Computed values

r²SCAN run on PtAuSn2 (Pmmn) finished: NN Au–Sn separation = 2.67 Å, NN Pt–Sn separation = 2.71 Å
r²SCAN run on Al8Fe2La (Pbam) finished: NN Fe–Al separation = 2.33 Å, nearest-neighbour Al–Al distance = 2.62 Å, NN La–Al separation = 3.18 Å
r2SCAN+rVV10 run on C26H22Bi2Br6S4 (P-1) finished: NN C–H separation = 1.08 Å, nearest-neighbour C–C distance = 1.21 Å, NN C–S separation = 1.76 Å, NN Bi–Br separation = 2.70 Å
r²SCAN run on Mg3CaGeN4 (Cm) finished: NN Ge–N separation = 1.84 Å, NN Mg–N separation = 2.02 Å, NN Ca–N separation = 2.47 Å
r²SCAN run on Hf2Se3 (C2/c) finished: NN Hf–Se separation = 2.63 Å
r2SCAN+rVV10 run on Ca4SbAsN (Cmcm) finished: NN Ca–N separation = 2.34 Å, NN Ca–As separation = 3.08 Å, NN Ca–Sb separation = 3.10 Å
r²SCAN run on MnSc2Ge2 (C2/m) finished: NN Mn–Ge separation = 2.43 Å, nearest-neighbour Ge–Ge distance = 2.54 Å, NN Sc–Ge separation = 2.79 Å
r²SCAN run on Zn3Ag5 (P4/mmm) finished: NN Ag–Zn separation = 2.72 Å
r2SCAN+U run on Cs3MnF6 (I4/mmm) finished: NN Mn–F separation = 1.87 Å, NN Cs–F separation = 2.79 Å
r²SCAN run on Li4RhHfO6 (C2) finished: NN Rh–O separation = 2.00 Å, NN Li–O separation = 2.03 Å, NN Hf–O separation = 2.07 Å
r²SCAN run on GaNa2CsF6 (R3) finished: NN Ga–F separation = 1.90 Å, NN Na–F separation = 2.20 Å, NN Cs–F separation = 2.80 Å
r2SCAN+U run on MgV4O8F4 (P1) finished: NN V–O separation = 1.64 Å, NN V–F separation = 1.86 Å, NN Mg–F separation = 2.01 Å
r²SCAN run on Zn7CuLa2 (P-4m2) finished: nearest-neighbour Zn–Zn distance = 2.45 Å, NN Cu–Zn separation = 2.49 Å, NN La–Cu separation = 3.26 Å
r²SCAN run on PtPu2 (Pnma) finished: NN Pu–Pt separation = 2.92 Å
r2SCAN+rVV10 run on CH4CsN3 (Pnma) finished: NN N–H separation = 1.02 Å, NN C–N separation = 1.34 Å, NN Cs–C separation = 3.22 Å
r2SCAN+U run on cubic MnK2F6 finished: NN Mn–F separation = 1.81 Å, NN K–F separation = 2.88 Å
r²SCAN run on Ga2CrV3N2 (P3m1) finished: NN V–N separation = 2.00 Å, NN Cr–N separation = 2.01 Å, NN V–Ga separation = 2.68 Å
r²SCAN run on Am3AlS6 (Cmc2_1) finished: NN Al–S separation = 2.25 Å, NN Am–S separation = 2.71 Å
r2SCAN+rVV10 run on C20H15Br2NO (P-1) finished: NN H–N separation = 1.06 Å, NN C–H separation = 1.08 Å, NN C–O separation = 1.25 Å, NN C–N separation = 1.33 Å, nearest-neighbour C–C distance = 1.39 Å, NN C–Br separation = 1.89 Å
r²SCAN run on ZnHgSrF6 (P-31c) finished: NN Zn–F separation = 2.03 Å, NN Hg–F separation = 2.30 Å, NN Sr–F separation = 2.44 Å
r²SCAN run on Bi2AcO4At (P4/mmm) finished: NN Bi–O separation = 2.28 Å, NN Ac–O separation = 2.58 Å, NN Bi–At separation = 3.76 Å
r²SCAN run on ScMoO4Cl (C2/m) finished: NN Mo–O separation = 1.76 Å, NN Sc–O separation = 2.06 Å, NN Sc–Cl separation = 2.52 Å
r²SCAN run on NH4ScAs2O7 (P21/c) finished: NN N–H separation = 1.02 Å, NN As–O separation = 1.64 Å, NN Sc–O separation = 2.03 Å
r²SCAN run on CsBi(SeO4)2 (R-3) finished: NN Se–O separation = 1.62 Å, NN Bi–O separation = 2.35 Å, NN Cs–O separation = 3.21 Å
r²SCAN run on SrCa4Zn (P4/mmm) finished: NN Ca–Zn separation = 3.22 Å, nearest-neighbour Ca–Ca distance = 3.46 Å, nearest-neighbour Sr–Sr distance = 3.84 Å
r²SCAN run on HfTiFeCo (F-43m) finished: NN Hf–Fe separation = 2.66 Å, NN Ti–Co separation = 2.66 Å, NN Ti–Fe separation = 2.66 Å
r2SCAN+U run on PuPb2CsO6 (R3) finished: NN Pu–O separation = 2.01 Å, NN Pb–O separation = 2.26 Å, NN Cs–O separation = 2.97 Å
r²SCAN run on Zn2Au5Ca4 (P2/m) finished: nearest-neighbour Zn–Zn distance = 2.42 Å, NN Au–Zn separation = 2.53 Å, nearest-neighbour Au–Au distance = 2.83 Å, NN Ca–Au separation = 3.01 Å
r²SCAN run on Ba2RuO6H (Cm) finished: NN O–H separation = 0.97 Å, NN Ru–O separation = 1.78 Å, NN Ba–O separation = 2.66 Å
r²SCAN run on CaB3O5(OH) (Pna21) finished: NN H–O separation = 0.97 Å, NN B–O separation = 1.37 Å, NN Ca–O separation = 2.33 Å
r²SCAN run on Rb3AsO3 (P2_13) finished: NN As–O separation = 1.77 Å, NN Rb–O separation = 2.78 Å
r2SCAN+rVV10 run on Y4SrTe6 (Cmcm) finished: NN Y–Te separation = 3.00 Å, NN Sr–Te separation = 3.26 Å